We ran r2SCAN+rVV10 on the reaction O-H* + Ti(OiPr)4 → O-Ti(OiPr)3* + iPrOH (first ligand exchange) on monoclinic ZrO2(-111) with a hydroxylated surface: terminal OH 2.3 nm⁻², bridging OH 2.3 nm⁻², H2O 2.3 nm⁻² (surface supercell of 1.33 nm²) (remark: this method missed its lab check on barriers) and found that its activation barrier relative to the adsorbed state is 0.77 eV, its apparent barrier referenced to separated reactants is -1.88 eV and its reverse activation energy from the adsorbed products is 0.08 eV.